Computed values

With r²SCAN, we obtain for (Zn, Hf)-codoped w-AlN with Zn on 16.7% and Hf on 16.7% of cation sites ((0001) epitaxial film, -1% biaxial strain, alloy modeled by one Al<sub>32</sub>Zn<sub>8</sub>Hf<sub>8</sub>N<sub>48</sub> SQS) (remark: the same calculation in r2SCAN+rVV10 missed its lab check) a kt2 (electromechanical coupling) of 9.0 %. With DFT-LDA, we obtain for wurtzite AlN with 8.33% Y on the cation sublattice ((0001) epitaxial film, +2% biaxial strain, alloy modeled by one Al<sub>44</sub>Y<sub>4</sub>N<sub>48</sub> SQS) (remark: the same calculation in r2SCAN+rVV10 missed its lab check) a kt2 (electromechanical coupling) of 16.6 %. Calculations on (Mg, Ta)-codoped w-AlN with Mg on 33.3% and Ta on 16.7% of cation sites (fully relaxed Al<sub>24</sub>Mg<sub>16</sub>Ta<sub>8</sub>N<sub>48</sub> supercell, one special quasi-random structure) with r2SCAN+rVV10 (remark: this method missed its lab check; functionals disagree widely) yield a kt2 (electromechanical coupling) of 36.5 %. Calculations on (Ca, Zr)-codoped w-AlN with Ca on 8.33% and Zr on 8.33% of cation sites ((0001) epitaxial film, +1% biaxial strain, alloy modeled by one Al<sub>40</sub>Ca<sub>4</sub>Zr<sub>4</sub>N<sub>48</sub> SQS) with GGA-PBEsol (remark: the same calculation in r2SCAN+rVV10 missed its lab check) yield a kt2 (electromechanical coupling) of 14.3 %. Calculations on (Mg, W)-codoped w-AlN with Mg on 25% and W on 8.33% of cation sites (fully relaxed Al<sub>32</sub>Mg<sub>12</sub>W<sub>4</sub>N<sub>48</sub> supercell, one special quasi-random structure) with DFT-LDA (remark: the same calculation in r2SCAN+rVV10 missed its lab check; the gap is narrow, which makes responses unsure) yield a kt2 (electromechanical coupling) of 14.5 %. Calculations on wurtzite Zn<sub>0.67</sub>Mg<sub>0.33</sub>O in which Li replaces 4.17% of the cations and 2.08% of the O sites are left vacant for charge compensation (fully relaxed Zn<sub>30</sub>Mg<sub>16</sub>Li<sub>2</sub>O<sub>47</sub> supercell, one special quasi-random structure) with DFT-LDA (remark: not checked against measurements) yield a kt2 (electromechanical coupling) of 13.8 %. With DFT-LDA, we obtain for wurtzite AlN with Ca on 16.7% of the cation sites and Zr on 16.7% of the cation sites ((0001) film at +2% biaxial strain, one quasi-random Al32Ca8Zr8N48 cell) (remark: the same calculation in r2SCAN+rVV10 missed its lab check) a kt2 (electromechanical coupling) of 24.0 %. With r²SCAN, we obtain for wurtzite AlN with Mg on 16.7% of the cation sites and Ti on 16.7% of the cation sites (stress-free, one quasi-random Al32Mg8Ti8N48 cell) (remark: the same calculation in r2SCAN+rVV10 missed its lab check) a kt2 (electromechanical coupling) of 10.9 %. With DFT-LDA, we obtain for wurtzite Ga0.75Sc0.25N with Y on 12.5% of the cation sites (stress-free, one quasi-random Ga30Sc12Y6N48 cell) (remark: not checked against measurements) a kt2 (electromechanical coupling) of 17.7 %. Calculations on wurtzite Al<sub>0.75</sub>Sc<sub>0.25</sub>N doped with O (12.5% of anion sites), charge-compensated by cation vacancies (4.17% of cation sites) (fully relaxed Al<sub>34</sub>Sc<sub>12</sub>N<sub>42</sub>O<sub>6</sub> supercell, one special quasi-random structure) with r²SCAN (remark: the same calculation in r2SCAN+rVV10 missed its lab check) yield a kt2 (electromechanical coupling) of 13.2 %. With r²SCAN, we obtain for (Mg, Hf)-codoped w-Al<sub>0.75</sub>Sc<sub>0.25</sub>N with Mg on 2.08% and Hf on 2.08% of cation sites (fully relaxed Al<sub>34</sub>Sc<sub>12</sub>HfMgN<sub>48</sub> supercell, one special quasi-random structure) (remark: the same calculation in r2SCAN+rVV10 missed its lab check) a kt2 (electromechanical coupling) of 15.3 %. Calculations on wurtzite BeO with 4.17% Zn on the cation sublattice (fully relaxed Be<sub>46</sub>Zn<sub>2</sub>O<sub>48</sub> supercell, one special quasi-random structure) with r²SCAN (remark: not checked against measurements) yield a kt2 (electromechanical coupling) of 0.3 %. With HSE, we obtain for (Sr, Ge)-codoped w-AlN with Sr on 12.5% and Ge on 12.5% of cation sites (fully relaxed Al<sub>36</sub>Sr<sub>6</sub>Ge<sub>6</sub>N<sub>48</sub> supercell, one special quasi-random structure) (remark: the same calculation in r2SCAN+rVV10 missed its lab check) a kt2 (electromechanical coupling) of 4.4 %. Calculations on wurtzite-type AlN with indium on 25% of the cation sites, filling adjoining basal planes sequentially (Al<sub>36</sub>In<sub>12</sub>N<sub>48</sub> cell at its equilibrium lattice parameters) with r2SCAN+rVV10 (remark: this method missed its lab check) yield a kt2 (electromechanical coupling) of 4.0 %. Calculations on (Sr, Ti)-codoped w-GaN with Sr on 12.5% and Ti on 12.5% of cation sites (fully relaxed Ga<sub>36</sub>Sr<sub>6</sub>Ti<sub>6</sub>N<sub>48</sub> supercell, one special quasi-random structure) with DFT-LDA (remark: not checked against measurements) yield a kt2 (electromechanical coupling) of 2.5 %. Calculations on (Li, P)-codoped w-AlN with Li on 16.7% and P on 16.7% of cation sites (fully relaxed Al<sub>32</sub>Li<sub>8</sub>P<sub>8</sub>N<sub>48</sub> supercell, one special quasi-random structure) with r²SCAN (remark: the same calculation in r2SCAN+rVV10 missed its lab check) yield a kt2 (electromechanical coupling) of 8.0 %.